DFT results

PET-OMAD-S (machine-learned potential) gives In₂BP₃ (space group P3m1, no. 156) a VRH shear modulus G of 30.91 GPa, a Hill-averaged Young's modulus of 81.60 GPa, an elastic tensor component C11 of 102.6 GPa, an elastic tensor component C12 of 52.56 GPa, an elastic tensor component C13 of 50.67 GPa and an elastic tensor component C33 of 187.3 GPa.
DFT (PBE) gives Ca₂TiMnO₆ (space group P4/mmm, no. 123) (remark: not the ground state) a total magnetic moment per atom of 0.3 μB per atom.